Calculated properties

Task: estimate the HISS result for HfMnAu6 (C2/m) (+3.6% uniaxial strain along [010], other dimensions held).
Answer: magnetic moment per atom 0.59 μ_B/atom

Task: estimate the r2SCAN meta-GGA result for Lu5TiZn6 (Immm, no. 71) (using the Y5TiZn6 cell parameters).
Answer: magnetic moment per atom 0.15 μ_B/atom